Simulation summary

compound & case & method & remark & result \\
\hline
amorphous InGaZnO$_{4}$ with a low mass density of 5.24 g cm⁻³ & Zn atom (bonded to 4 O; 3.26 Å from the defect) at an O vacancy (charge 0; the missing O was bonded to 2 In and 1 Zn; nearest metals In at 1.6 Å, In at 1.7 Å, Zn at 2.2 Å, Ga at 3.2 Å and Zn at 3.3 Å) & HSE06 on r2SCAN geometries & such values missed their lab check; a learned potential made the glass & quadrupole coupling C_Q of ⁶⁷Zn 27.2 MHz \\
amorphous In-Ga-Zn oxide (In:Ga:Zn = 1:1:2) & Zn atom (bonded to 4 O; 3.21 Å from the defect) at an O vacancy holding one H (charge -1; as H on metal; the missing O was bonded to 1 Ga and 2 Zn; nearest metals Ga at 1.8 Å, Zn at 2.0 Å, Zn at 2.6 Å, Zn at 3.2 Å and Zn at 3.7 Å) & r2SCAN meta-GGA & such values missed their lab check; a learned potential made the glass; it may ionize in a larger cell; metals trap two of the electrons, and in HSE06 such forms are almost never as stable as charge +1; includes a lasting rearrangement of the glass & quadrupole coupling C_Q of ⁶⁷Zn 16.0 MHz; field-gradient asymmetry η 0.61 \\
amorphous In-Ga-Zn oxide (In:Ga:Zn = 2:1:1) & Zn atom (bonded to 5 O at 1.95 to 2.44 Å), defect-free, quenched sample 6 & LAK on r2SCAN geometries & such values missed their lab check; a learned potential made the glass & quadrupole coupling C_Q of ⁶⁷Zn -18.6 MHz \\
amorphous In-Ga-Zn-O (In:Ga:Zn = 5:1:6) & Zn atom (bonded to 4 O at 1.93 to 2.11 Å), sample 2, generated by quenching, no defect introduced & r2SCAN with semicore states & such values missed their lab check; a learned potential made the glass & quadrupole coupling C_Q of ⁶⁷Zn -22.8 MHz \\